DFT results

rSCAN gives Sc4HfGeSi2O14 (#8) a theoretical smallest direct gap of 4.990 eV.
MS2 predicts that Suzuki-type Li6MgCl8 (Fm-3m) has a theoretical smallest direct gap of 7.033 eV.
HSE06@PBE predicts that W2MoO9 (#65) (+2.4% uniaxial strain parallel to [010]) has a theoretical smallest direct gap of 2.533 eV.
GW (G₀W₀@PBE) gives antifluorite Li2Te (Fm-3m) a theoretical smallest direct gap of 4.696 eV.
HSE06@PBE predicts that NaMgHBr2 (#47) (pressurized to 1 GPa) has a theoretical smallest direct gap of 5.157 eV.
HSE06 predicts that BaSr2Ti3O9 (#164) has a theoretical smallest direct gap of 3.480 eV.
HSE06@PBE gives ordered Cs0.5K0.5SnCl3 (#123) a theoretical smallest direct gap of 1.066 eV.
PBE0@PBE predicts that In2AlAs2Sb (#44) has a theoretical smallest direct gap of 1.327 eV.